Calculated properties

crystal & space group & system & functional & result \\
\hline
magnesium germanium nitride (MgGeN₂) & R3m & +2.4% biaxial (0001) strain at constant perpendicular cell length & PET-MAD-S 1.6 (machine-learned potential) & strain energy E_s 14.74 meV per atom; mean in-plane stress σ_∥ (positive = tensile) 7.769 GPa \\
B2 RuAl & Pm-3m & +1.5% shear strain between [110] and [001] & PET-OMat-S (machine-learned potential) & strain energy E_s 1.225 meV per atom; shear stress 1.893 GPa \\
alpha-quartz silicon dioxide & P3₁21 & +3% biaxial (0001) strain at constant perpendicular cell length & PBE+D3 & strain energy E_s 6.874 meV per atom; mean in-plane stress σ_∥ (positive = tensile) 2.788 GPa \\
wurtzite indium(III) nitride & - & biaxially strained by +1.5% in the (0001) plane & PET-OMAD-S (machine-learned potential) & strain energy E_s 5.101 meV per atom; mean in-plane stress σ_∥ (positive = tensile) 3.502 GPa \\
GeSi₃ & P3m1 & -3% biaxial (0001) strain at constant perpendicular cell length & GFN1-xTB (tight binding) & strain energy E_s 27.94 meV per atom; mean in-plane stress σ_∥ (positive = tensile) -7.102 GPa \\
CaC2-I & I4/mmm & +1.5% uniaxial strain along [110], other dimensions held & PET-OMAD-S (machine-learned potential) & strain energy E_s 1.153 meV per atom; σ (uniaxial, tension positive) 1.518 GPa \\
zinc telluride (ZnTe) & F4̄3m & biaxially strained by +3% in the (001) plane & PET-OMAD-S (machine-learned potential) & strain energy E_s 9.300 meV per atom; mean in-plane stress σ_∥ (positive = tensile) 1.741 GPa \\
fcc copper & - & +2% uniaxial strain parallel to [111] & EAM (force field) & strain energy E_s 2.780 meV per atom; σ (uniaxial, tension positive) 3.756 GPa \\
MgZn2O3 & P3m1 & +1.5% uniaxial strain along [0001], other dimensions held & SevenNet-0 (machine-learned potential) & strain energy E_s 1.820 meV per atom; σ (uniaxial, tension positive) 3.131 GPa \\
GeSiC2 & R3m & +2% biaxial strain in the (0001) plane & PET-OMAD-S+D3(BJ) (machine-learned potential) & strain energy E_s 14.21 meV per atom; mean in-plane stress σ_∥ (positive = tensile) 9.465 GPa \\
B₂PSb & R3m & biaxially strained by +3% in the (0001) plane & revPBE+D3(BJ)+SOC & strain energy E_s 24.29 meV per atom; mean in-plane stress σ_∥ (positive = tensile) 8.557 GPa \\
Nb & Im-3m & +0.75% biaxial strain in the (001) plane & GFN1-xTB (tight binding) & strain energy E_s 1.057 meV per atom; mean in-plane stress σ_∥ (positive = tensile) 0.960 GPa \\
WC-type niobium mononitride & - & -1% uniaxial strain parallel to [112̄0] & CHGNet 0.3.0 (machine-learned potential) & strain energy E_s 0.501 meV per atom; σ (uniaxial, tension positive) -0.965 GPa \\
rock salt scandium monosulfide & - & +2.25% uniaxial deformation along [110], cell otherwise fixed & PET-MAD-S 1.6 (machine-learned potential) & strain energy E_s 4.704 meV per atom; σ (uniaxial, tension positive) 3.687 GPa \\
aluminium hydride (AlH₃) & R3̄c & biaxially strained by +0.75% in the (0001) plane & PET-OMat-S (machine-learned potential) & strain energy E_s 0.156 meV per atom; mean in-plane stress σ_∥ (positive = tensile) 0.355 GPa \\
rock salt calcium sulphide & Fm3̄m & +2.4% biaxial (001) strain at constant perpendicular cell length & MACE-MPA-0 (machine-learned potential) & strain energy E_s 11.36 meV per atom; mean in-plane stress σ_∥ (positive = tensile) 3.035 GPa \\